{"compound": "4H-SiC", "system": "P_C-Cl_C pair, 4H polytype, charge 0, on the C site with 4 Si at 1.88 to 1.90 Å and the C site with 4 Si at 1.89 Å, atom: P with 4 Si at 2.10 to 2.15 Å, part of the defect", "method": "PBEsol ΔSCF on r²SCAN geometries", "remark": "such values missed their lab check, which had only other elements", "P 2p core-level binding energy shift relative to substitutional P on the Si site in charge state +1 [eV]": -3.31}
{"compound": "a-Ga-Zn-O (cation ratio Ga:Zn = 1:2)", "system": "O atom (bonded to 2 Ga and 1 Zn at 1.83 to 2.05 Å), pristine structure from quench run 5", "method": "LAK on r²SCAN geometries", "remark": "such values missed their lab check; a learned potential made the glass", "¹⁷O quadrupole coupling constant (C_Q) [MHz]": 4.30}
{"compound": "gas-phase oxidative addition Ir(EtCp)(CO) + SiH4 → IrH(EtCp)(SiH3)(CO)", "method": "ωB97X-D3(BJ)", "q_Hirshfeld(Ir) in the first reactant [e]": 0.02, "internuclear distance of the reacting Si–H bond in the second reactant [Å]": 1.48, "Si–H Mayer bond order in the second reactant (reacting bond)": 0.96, "q_Hirshfeld(Si) in reactant 2 [e]": 0.29}
{"compound": "tetragonal SrTiO3", "system": "point defect Os_Ti, charge state +1, total spin 3/2, approximate point group C1", "method": "DD-PBE0 on HSE06 geometries", "remark": "some of the distortion may be the host's own", "total spin-up minus spin-down population of the O atoms [electrons]": 1.01, "total spin-up minus spin-down population of the Os atoms [electrons]": 1.87, "total spin-up minus spin-down population of the Sr atoms [electrons]": 0.02, "total spin-up minus spin-down population of the Ti atoms [electrons]": 0.10}
{"compound": "gas-phase dissociative ionization e⁻ + GaBr3(NHMe2) → GaBr3 + HNMe2⁺ + 2 e⁻", "method": "CCSD(T)//ωB97X-D3(BJ)", "remark": "not checked against measurements", "thermodynamic threshold (T = 0 K) [eV]": 9.92}
{"compound": "a-In-Ga-O (cation ratio In:Ga = 1:1)", "system": "O atom (neighbours Ga at 1.91 Å (which has 4 O), Ga at 1.95 Å (4 O), Ga at 2.05 Å (5 O), Ga at 2.23 Å (5 O); 2.84 Å from the defect) at an O vacancy with one H 2.1 Å away (charge -1; as H on metal; the missing O was bonded to 3 Ga; the metals nearest to the vacant site are Ga at 1.7 Å, In at 1.7 Å, Ga at 2.7 Å, Ga at 3.3 Å and Ga at 3.4 Å)", "method": "r²SCAN ΔSCF", "remark": "not checked against measurements; a learned potential made the glass; metals trap two of the electrons, and in HSE06 such forms are almost never as stable as charge +1; includes a lasting rearrangement of the glass; without the cell's charged background, about 0.2 eV higher per unit of positive charge", "O 1s core-level shift (CLS) from the mean O binding energy in the pristine film [eV]": 1.25}
{"compound": "ZrN", "space_group": "No. 225", "system": "unsupported (100) film with a thickness of 2.98 nm, made, 13-atomic-layer film with current flowing along [011] at 300 K", "method": "RPBE on rescaled r²SCAN geometries", "remark": "not checked against measurements", "ballistic electrical conductance per unit width with a rigid -0.2 eV shift of the Fermi level [G₀/nm]": 36.5, "ballistic electrical conductance per unit width with a rigid -0.1 eV shift of the Fermi level [G₀/nm]": 38.0, "ballistic electrical conductance per unit width with a rigid +0.1 eV shift of the Fermi level [G₀/nm]": 39.6, "ballistic electrical conductance per unit width with a rigid +0.2 eV shift of the Fermi level [G₀/nm]": 41.2}
{"compound": "hydroxylated wurtzite-phase ZnO(10-10) carrying 3.0 terminal and 3.0 bridging OH with 3.0 co-adsorbed H2O per nm²", "system": "Cl atom (in AlCl2; bonded to Al; one of 2 alike) of the adsorbed product of the step O-H* + AlCl3 → O-AlCl2* + HCl, areal coverage of 0.75 per square nanometer", "method": "r²SCAN ΔSCF on r²SCAN+rVV10 geometries", "remark": "its lab check passed, but had no case like this; the product may have lower forms", "Cl 2p3/2 binding energy (referenced to the vacuum level of the adsorbate-free surface, calibrated to one measured line) [eV]": 203.63}
{"compound": "a single Au adatom on Ir(111) under 1.5% of biaxial compression", "method": "RPBE", "remark": "the same calculation in r2SCAN+rVV10 missed its lab check on metal adatoms", "adatom binding energy relative to the free atom (negative = bound) [eV]": -2.366}
{"compound": "Cu", "space_group": "No. 225", "system": "cleavage along a (100) plane doped with Cd at Cu sites, Cd coverage 3.92 atoms nm⁻² or 1 per 4 primitive 1×1 cells of the plane, no net cell charge, cut through a 1.79 Å interlayer gap, Cd embedded in the bulk before separation", "method": "r²SCAN", "QTAIM atomic charge q(Cd) [e]": 0.19, "shortest Cd-Cu interatomic distance [Å]": 2.527, "expansion perpendicular to the sheet [Å]": 0.27}
{"compound": "the product complex of the gas-phase abstraction Ru(acac)2(CO)2 + OH → Ru(CH3C(O)CHC(CH2)O)(acac)(CO)2 + H2O", "system": "doublet; acac: acetylacetonate", "method": "r²SCAN-D4//ωB97X-D3(BJ)", "remark": "not checked against measurements", "enthalpy minus the summed enthalpies of the isolated reactants, all at 298 K [kJ mol⁻¹]": -136.9}
{"compound": "GaP", "space_group": "No. 216", "system": "undissociated screw dislocation, Burgers vector 1/2⟨110⟩, line along ⟨110⟩, core structure: glide set, reconstructed with a double period, dipole array with cores 19 Å apart", "method": "HSE06 on r²SCAN geometries", "remark": "the same calculation in r2SCAN missed its lab check; the lowest core is split in two, so its energy depends on the cell", "core energy relative to the lowest-energy core structure in r2SCAN [eV/Å]": 0.043}
{"compound": "amorphous mixed oxide of indium, gallium and zinc in the atomic proportions 5:1:3", "system": "In atom (bonded to 5 O; to 4 O without the defect; 3.30 Å from the defect) at an O vacancy (charge +2; the missing O was bonded to 2 In and 2 Zn; nearest metals Zn at 2.4 Å, In at 2.6 Å, Zn at 2.6 Å, In at 2.7 Å and In at 3.3 Å)", "method": "LAK on r²SCAN geometries", "remark": "such values missed their lab check, which had only other elements; a learned potential made the glass; includes a lasting rearrangement of the glass", "nuclear quadrupole interaction constant C_Q(¹¹⁵In) [MHz]": 202}
{"compound": "GaSb (F-43m) with Sn on 3.12% of the Sb sites (5.5×10²⁰ cm⁻³)", "system": "periodic array of neutral dopants, at the undoped r2SCAN+rVV10 lattice, no spin-orbit coupling", "method": "LAK on r²SCAN geometries", "remark": "not checked against measurements", "computed energy gap of the pure host crystal [eV]": 0.762}
{"compound": "amorphous In-Ga oxide (In:Ga = 1:5)", "system": "In atom (bonded to 6 O; 3.39 Å from the defect) at interstitial H (charge +1; as a hydroxyl; nearest metals Ga at 2.3 Å, Ga at 2.5 Å, Ga at 2.5 Å, Ga at 2.7 Å and Ga at 3.2 Å)", "method": "HSE06 on r²SCAN geometries", "remark": "such values missed their lab check, which had only other elements; a learned potential made the glass", "nuclear quadrupole interaction constant C_Q(¹¹⁵In) [MHz]": 226}
{"compound": "t-HfO2 (001) slab in vacuum (P42/nmc, 4 cation layers)", "system": "indexed using lattice constants 3.6 × 3.6 × 5.2 Å, uncoated, variable-cell relaxation in plane, as-cut area basis", "method": "one-shot HSE06 on r²SCAN+rVV10 orbitals and geometries", "remark": "not checked against measurements; the film left that phase as it relaxed, and what it became depends on the search", "slab energy in excess of the bulk crystal divided by the total area of both surfaces [J m⁻²]": 0.655, "energy with respect to the bulk monoclinic (P21/c) phase [meV per cation]": 415.2}